Computed values

Y<sub>6</sub>C<sub>2</sub>Te<sub>3</sub>S (C2/m, no. 12)
functional: r2SCAN meta-GGA
ε″ (interband, 3 eV): 6.3
ε″ (interband, 5 eV): 9.0

RhIr2 (P4/mmm)
functional: r2SCAN meta-GGA
ε″ (interband, 3 eV): 16
ε″ (interband, 5 eV): 4.4

Fr2KInSb2 (Ibam)
functional: r2SCAN+rVV10
ΔE<sub>f</sub>: -0.60 eV/atom

Ba2GaBiSb (Pmmn)
functional: r2SCAN+rVV10
free-carrier plasma frequency: 3.16 eV
rms electron group velocity at E<sub>F</sub>: 5.76 ×10⁵ m/s
electrical resistivity times electron MFP: 33.3 ×10⁻¹⁶ Ω m²
lowest Drude plasma frequency: 0.99 eV
largest principal plasma frequency: 4.92 eV
ρ<sub>0λ</sub> along the best axis: 16.1 ×10⁻¹⁶ Ω m²

In<sub>9</sub>Pd<sub>2</sub>Ba (P6/mmm, no. 191)
functional: r2SCAN meta-GGA
ε″ (interband, 3 eV): 7.9
ε″ (interband, 5 eV): 4.2

Pt<sub>3</sub>Nb<sub>5</sub>O (P6<sub>3</sub>/mcm, no. 193)
functional: r2SCAN meta-GGA
volume per atom: 15.5 Å^3/atom

BiCu<sub>2</sub>Sc<sub>2</sub> (P4/mbm, no. 127)
functional: r2SCAN meta-GGA
modulus of the copper nuclear quadrupole coupling e²Qq/h: 19.3 MHz
highest ν<sub>NQR</sub>(Cu): 9.66 MHz
electric field gradient (EFG) V<sub>zz</sub> at bismuth nuclei: -30.5 ×10²¹ V/m²
asymmetry parameter η of the Bi EFG tensor: 0.00
modulus of the bismuth nuclear quadrupole coupling e²Qq/h: 311 MHz
highest ν<sub>NQR</sub>(Bi): 51.9 MHz

TiCl<sub>3</sub> (C2/m, no. 12)
functional: r2SCAN+U+rVV10 shifted to the HSE06 gap
calculated blueshift of the absorption onset from the bandgap: 0.07 eV
threshold energy for direct absorption of 10 per micrometer: 4.53 eV
direct optical absorption coefficient α at λ = 589 nm: 0.00 per μm
maximum theoretical PV efficiency for a 0.5-micrometer-thick absorber (direct absorption only): 7.3 %

Tl<sub>4</sub>NaCl<sub>5</sub> (C2/m, no. 12)
functional: r2SCAN+rVV10
electric field gradient (EFG) V<sub>zz</sub> at sodium nuclei: 0.32 ×10²¹ V/m²
asymmetry parameter η of the Na EFG tensor: 0.42
modulus of the sodium nuclear quadrupole coupling e²Qq/h: 0.795 MHz
highest ν<sub>NQR</sub>(Na): 0.409 MHz

IrScY (Pnma, no. 62)
functional: r2SCAN meta-GGA
D(E<sub>F</sub>): 0.77 per eV per atom

Ag5IF4 (C2/m)
functional: r2SCAN meta-GGA
electron effective mass m* along a direction tilted 7° from the reciprocal axis a*: 0.23 m₀
m<sub>e</sub>* along b: 0.30 m₀
effective electron mass at 7° to the c direction: 0.31 m₀

ordered Ba<sub>0.5</sub>Ca<sub>0.5</sub>Pt<sub>5</sub> (Pmmm, no. 47)
functional: r2SCAN meta-GGA
ε″ (interband, 3 eV): 11
ε″ (interband, 5 eV): 5.8